Calculated properties

At the DFT (PBEsol) level, the neutral point defect Co$_{\mathrm{Y}}$ in LaYCo$_{2}$ in Amm2, #38 (28-atom cell, chemical potentials of the pure elements) shows a defect formation enthalpy ΔH$_{f}$ of 2.32 eV.
According to r2SCAN+rVV10, the neutral point defect V$_{\mathrm{Ge}}$ (site 1 of 4) in RhNi$_{3}$Ge$_{4}$ in Pm, #6 (32-atom cell, chemical potentials of the pure elements) has a defect formation enthalpy ΔH$_{f}$ of 2.52 eV.
At the hybrid DFT (HSE06) level, the neutral point defect v$_{\mathrm{Al}}$ in VAl$_{12}$ in Im-3, #204 (52-atom supercell, Al-rich conditions) (remark: doubtful: it includes the strain energy of another functional's geometry) shows a defect formation enthalpy ΔH$_{f}$ of 0.76 eV.
At the DFT (r2SCAN) level, the neutral point defect Sn$_{\mathrm{Se}}$ (site 7 of 8) in a sheet of Zr$_{2}$TaSnSe$_{8}$ (36-atom cell, chemical potentials of the pure elements) shows a defect formation enthalpy ΔH$_{f}$ of 1.25 eV.
At the DFT (LDA) level, a neutral Ni interstitial in Ni3Ga7 in Im-3m (40-atom cell, Ga-rich) (remark: doubtful: it includes the strain energy of another functional's geometry) shows a defect formation enthalpy ΔH$_{f}$ of 1.34 eV.
According to BEEF-vdW, the neutral point defect V$_{\mathrm{C}}$ (9-fold site) in ZrCoC in P-62m, #189 (27-atom cell, chemical potentials of the pure elements) (remark: doubtful: it includes the strain energy of another functional's geometry) has a defect formation enthalpy ΔH$_{f}$ of 1.60 eV.
According to MACE-MPA-0 (machine-learned potential), the neutral point defect Se$_{\mathrm{As}}$ in Tl$_{3}$AsSe$_{3}$ in R3m, #160 (28-atom cell, chemical potentials of the pure elements) has a defect formation enthalpy ΔH$_{f}$ of 0.91 eV.
According to MACE-MPA-0 (machine-learned potential), the neutral point defect V$_{\mathrm{B}}$ in Cr$_{2}$CoB$_{2}$ in P4/mbm, #127 (40-atom cell, chemical potentials of the pure elements) has a defect formation enthalpy ΔH$_{f}$ of 2.26 eV.